DFT results

* Cs2MnSe2 in Ibam, P substituting for Se, 1 in 12: DFT-r2SCAN (remark: not the ground state) lattice constant a 7.578 Å, lattice constant b 14.48 Å, lattice constant c 6.759 Å, mean distance from the doped site to its 2 nearest neighbours 2.397 Å, change in volume per atom -0.452 %
* Ag2TcBr6, Mg substituting for Ag in a sheet, 1 in 8: DFT-r2SCAN lattice constant a 6.882 Å, height between the outermost atoms 2.929 Å, mean distance from the doped site to its 6 nearest neighbours 2.693 Å, change in area per atom -1.048 %
* Cs2MoOCl5 in I4mm, F substituting for O, 1 in 4: DFT-r2SCAN lattice constant a 7.281 Å, lattice constant c 10.30 Å, mean distance from the doped site to its nearest neighbour 1.926 Å, change in volume per atom 0.102 %
* As₄In₅Sb in I4̄: DFT-r2SCAN lattice constant a 9.796 Å, lattice constant c 6.200 Å, density 5.556 g/cm³, mean distance to the nearest neighbour 2.664 Å, mean distance from As to its 4 nearest neighbours 2.654 Å
* Al₆Co₅Fe in Cmmm: DFT-PBEsol lattice constant a 3.992 Å, lattice constant b 11.98 Å, lattice constant c 5.650 Å
* InGa7P5As3 in Pm, Sn substituting for Ga (site 2 of 7), 1 in 28: DFT-r2SCAN lattice constant a 6.896 Å, lattice constant b 3.973 Å, lattice constant c 13.11 Å, mean distance from the doped site to its 4 nearest neighbours 2.545 Å, change in volume per atom 1.348 %
* palmierite-type Ba₃Nb₂O₈ in R3̄m, oxygen-site silicon (2-fold site), 1 in 32: DFT-HSE06 lattice constant a 6.115 Å, lattice constant c 21.60 Å, mean distance from the doped site to its nearest neighbour 2.472 Å, change in volume per atom 2.481 %
* C₄HfTa₂W in R3m: DFT-r2SCAN lattice constant a 3.162 Å, lattice constant c 62.04 Å
* Ag₅Co₄Cu₃ in P3m1, silver-site gold (site 5 of 5), 20% Au: DFT-r2SCAN lattice constant a 2.708 Å, lattice constant c 26.38 Å, mean distance from the doped site to its 12 nearest neighbours 2.871 Å, change in volume per atom 0.620 %
* CoIrPt in I4mm, iridium-site nickel, 1 in 18: DFT-r2SCAN lattice constant a 2.695 Å, lattice constant c 11.17 Å, mean distance from the doped site to its 12 nearest neighbours 2.651 Å, change in volume per atom -0.409 %
* Au₃Bi₂Sn₂ in C2/m, bismuth-site arsenic, 25% As: DFT-r2SCAN lattice constant a 12.80 Å, lattice constant b 4.344 Å, lattice constant c 7.418 Å, mean distance from the doped site to its 5 nearest neighbours 2.760 Å, change in volume per atom -4.258 %
* CoCs₂F₆Na in R3̄m, sodium-site calcium, 1 in 4: DFT-r2SCAN lattice constant a 6.264 Å, lattice constant c 30.27 Å, mean distance from the doped site to its 6 nearest neighbours 2.248 Å, change in volume per atom 1.061 %
* Al₂O₄Zn spinel, zinc-site cadmium, 1 in 8: DFT-r2SCAN lattice constant a 8.117 Å, mean distance from the doped site to its 4 nearest neighbours 2.080 Å, change in volume per atom 1.430 %
* AlCaPt in P4/nmm, calcium-site strontium, 1 in 8: DFT-r2SCAN lattice constant a 4.253 Å, lattice constant c 7.070 Å, mean distance from the doped site to its 9 nearest neighbours 3.289 Å, change in volume per atom 1.368 %
* AsAuSn in P3m1, tin-site bismuth, 1 in 9: DFT-r2SCAN lattice constant a 3.965 Å, lattice constant c 4.836 Å, mean distance from the doped site to its 6 nearest neighbours 2.912 Å, change in volume per atom 1.071 %
* CdHgMg₂Te₄ in Amm2, tellurium-site bismuth (next to 1 Cd, 1 Hg and 2 Mg), 1 in 16: DFT-r2SCAN lattice constant a 4.583 Å, lattice constant b 9.230 Å, lattice constant c 13.13 Å, mean distance from the doped site to its 4 nearest neighbours 2.858 Å, change in volume per atom 0.500 %